First-principles data

* gaseous ZrClBr, name: bromochlorozirconium: ωB97X-D3(BJ) Zr-Cl distance 2.351 Å, Zr-Br distance 2.499 Å, Br-Zr-Cl angle 148 degrees
* gas-phase pre-insertion complex of ZrCl4 and SiF2 leading to Zr(SiClF2)Cl3, in the singlet electronic state: ωB97X-D3(BJ) Zr-Cl distance (bond that the reaction breaks) 2.46 Å, Zr-Cl Mayer bond order (bond that the reaction breaks) 0.71, Zr-Si distance (bond that the reaction forms) 3.43 Å, Zr-Si Mayer bond order (bond that the reaction forms) 0.05, Si-Cl distance (bond that the reaction forms) 2.52 Å, Si-Cl Mayer bond order (bond that the reaction forms) 0.45
* gaseous ZrClI⁻, doublet, anion of: chloroiodozirconium: ωB97X-D3(BJ) (remark: a ground state's spin is unsure) Zr-Cl distance 2.405 Å, Zr-I distance 2.750 Å, Cl-Zr-I angle 179 degrees